Simulation summary

| compound | space group | method | electronic density of states near the Fermi level (within about 0.2 eV) [states/eV per atom] |
|---|---|---|---|
| NbAu₄ | R3̄m | r2SCAN-L | 0.494 |